- Rh$_{2}$NiInC [#123], neutral V$_\text{In}$, 30-site supercell: HSE mean density of states in a window of roughly ±0.4 eV centred on E$_{F}$ 0.262 states/eV per atom
- NbTi$_{2}$SiC$_{4}$ [#156], (11$\bar{2}$0)-oriented surface, 6.5-Å-thick slab: GGA-PBEsol surface formation energy 2.0 J m-2